## Ca1 Zn2 (Imma, No. 74), partner: Al(111), face: (0 1 1)
a learned potential, on a structure that it relaxed and DFT didn't results
interfacial work of adhesion to (111)-oriented aluminum, with both relaxation and energies from an ML potential rather than DFT: 1.44 J/m^2
W$_{ad}$/W$_{coh}$ with Al(111) (MLIP energies and geometry, not DFT-relaxed): 0.68
MLIP interfacial energy with Al(111) (MLIP-relaxed geometry, no DFT relaxation): 0.40 J/m^2